Compound	Space group	Case	experiment	Functional	Remark	Theoretical band gap [eV]
Ru2PtGa3	P4/mmm	(101) surface, 8.6 Å film	-	v2-sregTM	-	0.00
CaMg₅ZnCu	Imm2	-	-	HSEsol	-	0.00
Pd2Te	-	(001) film, about 12 Å thick	-	HSE06	-	0.00
C8N4H24BrCl	P21	-	-	r2SCAN	-	5.42
TiSiC₂(11-20) surface	R3m	film 6.3 angstroms in thickness	-	HSE06	doubtful: the cells may differ in a second way, such as a distortion that only some of them made, so their differences needn't come from the stated change	1.19
L12 TiRh₃(1 1 1) surface	-	film 8.8 angstroms in thickness	bulk TiRh3 (Pm-3m): band gap 0 eV (a metal, no gap)	HSE06	-	0.00
LaSc₂Ga₂(1 0 0) surface	I4/mmm	film 8.8 angstroms in thickness	-	LDA	-	0.00
Ba5SrS4O2	C2/m	-	-	HSE06	-	3.09